First-principles data

We ran rev-vdW-DF2 on Mo1 Se2 Te6 W3 (space group Pm, monoclinic) ((001) biaxial strain, ε = -1.5%) and found that its density of states N(E) averaged over approximately E$_{F}$ ± 0.4 eV is 0.281 states/eV per atom, its E$_{strained}$ − E$_{unstrained}$ is 6.087 meV per atom and its avg. in-plane stress (+ = tension) is -2.723 GPa. We ran GGA-PBE on Mo6LaSe8 (space group R-3) (remark: doubtful) and found that its density of states N(E) averaged over approximately E$_{F}$ ± 0.4 eV is 0.282 states/eV per atom. When Mo2 N7 W5 (space group P$\bar{6}$m2, hexagonal) is calculated with GGA-PBEsol, the density of states N(E) averaged over approximately E$_{F}$ ± 0.4 eV is 0.520 states/eV per atom. When In6 N5 P1 (space group P3m1, trigonal) ((0001) biaxial strain, ε = +1.6%) is calculated with LAK, the density of states N(E) averaged over approximately E$_{F}$ ± 0.4 eV is 0.049 states/eV per atom. When Mo3 Se4 Te4 V1 (space group Cm, monoclinic) (+1% strain applied along the [100] axis) is calculated with r²SCAN+rVV10, the density of states N(E) averaged over approximately E$_{F}$ ± 0.4 eV is 0.456 states/eV per atom, the E$_{strained}$ − E$_{unstrained}$ is 0.189 meV per atom and the longitudinal stress in uniaxial tension (+) or compression (−) is 0.350 GPa. When Co8Ge3Si (space group Pmm2) is calculated with GGA-PBEsol, the density of states N(E) averaged over approximately E$_{F}$ ± 0.4 eV is 1.246 states/eV per atom. We ran GGA-PBEsol on FeNi2O4 (space group Fd-3m) (-2.25% biaxial strain in the (001) plane) (remark: doubtful) and found that its density of states N(E) averaged over approximately E$_{F}$ ± 0.4 eV is 0.740 states/eV per atom, its E$_{strained}$ − E$_{unstrained}$ is 4.790 meV per atom and its avg. in-plane stress (+ = tension) is -4.126 GPa. We ran GGA-PBE on Fe1 H2 Ti1 (space group Cmmm, orthorhombic) and found that its density of states N(E) averaged over approximately E$_{F}$ ± 0.4 eV is 0.562 states/eV per atom and its highest spin moment of any atom is 1.192 μB. We ran r²SCAN on Mo2RuCuAl8 (space group Pmm2) (+2% biaxial strain in the (001) plane, other dimensions held) and found that its density of states N(E) averaged over approximately E$_{F}$ ± 0.4 eV is 0.451 states/eV per atom, its E$_{strained}$ − E$_{unstrained}$ is 13.94 meV per atom and its avg. in-plane stress (+ = tension) is 6.019 GPa. When Mn2CoNiP2 (space group P21/m) is calculated with GGA-PBEsol, the density of states N(E) averaged over approximately E$_{F}$ ± 0.4 eV is 0.584 states/eV per atom, the spin polarization P close to the Fermi level is -40.96 % and the highest spin moment of any atom is 2.365 μB. We ran GGA-PBEsol on Cr1 Cu2 O4 (space group C2/c, monoclinic) (remark: doubtful: it relaxed to a cell whose proportions differ from the given one's by over 8%) and found that its density of states N(E) averaged over approximately E$_{F}$ ± 0.4 eV is 0.664 states/eV per atom, its spin polarization P close to the Fermi level is 52.12 % and its highest spin moment of any atom is 1.903 μB. We ran r²SCAN+D3(BJ) on Sn (space group Pm-3m) (started as R-3m) and found that its density of states N(E) averaged over approximately E$_{F}$ ± 0.4 eV is 0.534 states/eV per atom. We ran PBE+D3(BJ) on S7 Se1 V1 W3 (space group P3m1, trigonal) and found that its density of states N(E) averaged over approximately E$_{F}$ ± 0.4 eV is 0.174 states/eV per atom, its spin polarization P close to the Fermi level is -23.34 % and its highest spin moment of any atom is 0.672 μB. When N6 Nb5 Ta1 (space group P$\bar{6}$2m, hexagonal) ((0001) biaxial strain, ε = -0.8%) is calculated with DFT-LDA, the density of states N(E) averaged over approximately E$_{F}$ ± 0.4 eV is 0.197 states/eV per atom, the E$_{strained}$ − E$_{unstrained}$ is 3.327 meV per atom and the avg. in-plane stress (+ = tension) is -6.232 GPa. We ran GFN1-xTB (tight binding) on Mo1 Nb3 S7 Se1 (space group P3m1, trigonal) ((0001) biaxial strain, ε = +0.5%) and found that its density of states N(E) averaged over approximately E$_{F}$ ± 0.4 eV is 0.744 states/eV per atom, its E$_{strained}$ − E$_{unstrained}$ is 0.510 meV per atom and its avg. in-plane stress (+ = tension) is 0.717 GPa. We ran r²SCAN on Co7 Ge6 Ti4 (space group Im$\bar{3}$m, cubic) and found that its density of states N(E) averaged over approximately E$_{F}$ ± 0.4 eV is 0.540 states/eV per atom. We ran GGA-PBE on Ir1 Ni3 Si8 (space group R$\bar{3}$m, rhombohedral) ((0001) biaxial strain, ε = -2.4%) and found that its density of states N(E) averaged over approximately E$_{F}$ ± 0.4 eV is 0.262 states/eV per atom, its E$_{strained}$ − E$_{unstrained}$ is 13.09 meV per atom and its avg. in-plane stress (+ = tension) is -5.951 GPa. We ran GGA-PBE on As3 Nb4 P5 Ta4 (space group Pm, monoclinic) (-0.8% strain applied along the [100] axis) and found that its density of states N(E) averaged over approximately E$_{F}$ ± 0.4 eV is 0.234 states/eV per atom, its E$_{strained}$ − E$_{unstrained}$ is 0.844 meV per atom and its longitudinal stress in uniaxial tension (+) or compression (−) is -1.866 GPa. When Al1 Mo4 S8 (space group F$\bar{4}$3m, cubic) is calculated with WC, the density of states N(E) averaged over approximately E$_{F}$ ± 0.4 eV is 0.525 states/eV per atom. We ran DFT-LDA on Au1 Co9 In2 (space group Cmmm, orthorhombic) (at a pressure of 6 GPa) and found that its density of states N(E) averaged over approximately E$_{F}$ ± 0.4 eV is 1.516 states/eV per atom, its spin polarization P close to the Fermi level is -71.22 % and its highest spin moment of any atom is 1.527 μB. We ran DFT-LDA on S6 Sn1 Ta3 (space group P6$_{3}$/mcm, hexagonal) and found that its density of states N(E) averaged over approximately E$_{F}$ ± 0.4 eV is 0.255 states/eV per atom. When S7 Se1 Sn2 W2 (space group P3m1, trigonal) is calculated with DFT-LDA, the density of states N(E) averaged over approximately E$_{F}$ ± 0.4 eV is 0.190 states/eV per atom. We ran rSCAN on Lu2CoRu5B4 (space group Cmmm) and found that its density of states N(E) averaged over approximately E$_{F}$ ± 0.4 eV is 0.606 states/eV per atom. When Mo2 Re2 S7 Se1 (space group P3m1, trigonal) is calculated with PBE+D3(BJ), the density of states N(E) averaged over approximately E$_{F}$ ± 0.4 eV is 0.436 states/eV per atom.